First-principles data

Task: estimate the GGA-PBEsol result for a two-dimensional structure of SeTeTi.
Answer: work function 5.25 eV

Task: estimate the HSE result for a sheet of WZrS4 (on the lattice of WMoS4) (remark: doubtful: this k-mesh is coarse for a metal).
Answer: work function 5.38 eV

Task: estimate the GGA-PBEsol result for a two-dimensional structure of GeSe₂ (germanium(IV) selenide) (in-plane εxx = εyy = +1.6%).
Answer: work function 5.72 eV

Task: estimate the GGA-PBE result for a two-dimensional structure of MoReS₂Se₂.
Answer: work function 4.30 eV

Task: estimate the GGA-PBEsol result for a two-dimensional structure of ordered TiSe₀.₂₅S₁.₇₅ (uniaxial strain εxx = +0.75%, x ∥ shortest lattice vector).
Answer: work function 5.67 eV

Task: estimate the GGA-PBE result for a two-dimensional structure of CrNbTe₄ (in-plane εxx = εyy = +1%).
Answer: work function 4.71 eV

Task: estimate the GGA-PBE result for a two-dimensional structure of AlGaMnS₄ (remark: not the ground state; doubtful).
Answer: work function 3.63 eV

Q: What does GGA-PBE give for a two-dimensional structure of Se₄SnZr (uniaxial strain of +0.5% in the sheet plane, transverse to the shortest primitive vector)?
A: The work function is 5.82 eV.

Q: What does GGA-PBE give for a two-dimensional structure of S₄SnV (lattice fixed to that of VSnSe₄)?
A: The work function is 6.09 eV.

Task: estimate the HSE result for a sheet of Ga2Se2Te (remark: doubtful: this k-mesh is coarse for a metal).
Answer: work function 5.23 eV

Task: estimate the GGA-PBEsol result for a two-dimensional structure of MoSSe (remark: doubtful).
Answer: work function 5.08 eV

Q: What does r²SCAN+rVV10 give for a two-dimensional structure of MoPtSeTe₃ (remark: doubtful)?
A: The work function is 4.37 eV.